Calculated properties

strontium lanthanum nickel oxide SrLaNiO4 (I4mm), (100)-oriented surface, 3.8 Å thin film; r2SCAN; electron affinity (EA): 3.84 eV
Sb2SeTe2, neutral Te-on-Sb antisite defect (next to 2 Se and 4 Te) in a sheet, supercell of 20 atoms; HISS; computed occupied-unoccupied gap: 0.000 eV; largest on-site spin moment: 0.316 μB
YSI (Pmmn), two-dimensional (2D) nanosheet, 1-layer-thick film; r2SCAN+D3(BJ); electron affinity (EA): 3.71 eV
TaPdZn2 intermetallic (P4/mmm), (110)-oriented surface, 8.1 Å thin film; HSE06 (remark: doubtful: it includes the strain energy of another functional's geometry); surface energy γ: 1.78 J m⁻²
Pd4Au3In2 intermetallic (C2/m); PBEsol; atomic volume: 16.4 Å3/atom
Al6N2P3As (Cm); PET-OMat-S+D3(BJ) (machine-learned potential); atomic volume: 16.6 Å3/atom
palladium silver telluride Pd5Ag2Te (I4mm), Se on the Te site, 1/4 substitution; HSE06; electronic density of states near the Fermi level (within about 0.4 eV): 0.306 states/eV per atom
yttrium nickel arsenide Y2NiAs2 (P63/mmc), Sc on the Y site, 1/12 substitution; PET-OMat-S (machine-learned potential); ΔE_sub: 0.47 eV
NbRh intermetallic, film, in (001) orientation,, ≈11 Å thick, Nb → Zr substitution at the outermost Nb sites; BLYP; electronic density of states near the Fermi level (within about 0.2 eV): 0.858 states/eV per atom
Si15Cl (R-3m), pair in the close arrangement; r2SCAN (remark: doubtful: it includes the strain energy of another functional's geometry); pair association energy (negative favors association): -2.421 eV
yttrium palladium silicide YPd2Si2 (I4/mmm), Pt on the Pd site, 25% Pt doping; rSCAN; electronic density of states near the Fermi level (within about 0.4 eV): 0.475 states/eV per atom
La2PtAl3 intermetallic (R-3m), neutral vacancy on the La sublattice, supercell of 24 atoms; r2SCAN+SOC; electronic density of states near the Fermi level (within about 0.4 eV): 0.562 states/eV per atom
iridium silver bismuth oxide IrAgBi2O8 (P2/m), neutral vacancy on the O sublattice (site 2 of 3), supercell of 24 atoms; vdW-DF2; electronic density of states near the Fermi level (within about 0.4 eV): 0.525 states/eV per atom
AcNaPo2 (R-3m), (11-20)-oriented surface, 7.2 Å thin film; HSE06; electron affinity (EA): 2.96 eV
Mn2Ni4Zn3 intermetallic (C2/m); LDA (remark: doubtful: it includes the strain energy of another functional's geometry); heat of formation: -0.11 eV per atom
ordered Mg0.25Zn0.75S (Pmm2), Se on the S site (next to 2 Mg and 2 Zn), 1/16 substitution; HSE06; ΔE_sub: 0.30 eV